DFT results

formula, case, method, remark, "infrared intensity (per cell, field normal to the surface) [km/mol]"
OH-terminated amorphous SiO2 (4.1 OH nm⁻²), "band of the symmetric Si-O stretch of O bonded to two Si (mixed with the motion of the slab's own bonds; rock of CH2 bonded to C and Si; one mode per cell) at the reacting site before the step O-H* + O-Si(nPr)Cl2* → (O)2Si(nPr)Cl* + HCl (earlier: Si(nPr)Cl3 binds at O-H and loses Cl as HCl), 1.5 nm² supercell", GGA-PBEsol, "not checked against measurements; one small patch, and a learned potential made the glass; less sure, as it couples to atoms that were held", 19